DFT results

DFT-r2SCAN predicts that NaCl (common salt) in Fm-3m, no. 225 (shear plane (001), shear direction [110], remaining stresses zero) has a small-strain shear modulus of 14.5 GPa.
DFT-r2SCAN predicts that CdSe in P63mc (wurtzite structure, in shear on (0001) along [2-1-10], other stresses relaxed) has a small-strain shear modulus of 12.9 GPa.
DFT-r2SCAN predicts that Pd2Al3 in P-3m1, no. 164 (Ni2Al3-type (D5₁₃), relaxed shear on (10-11) along [-12-10]) (remark: the indices depend on the axes' setting, which may be turned 180° about c from the usual one) has a small-strain shear modulus of 79 GPa.
DFT-r2SCAN predicts that CuZn in Pm-3m (in shear on (112) along [-1-11], other stresses relaxed) has a small-strain shear modulus of 11.8 GPa.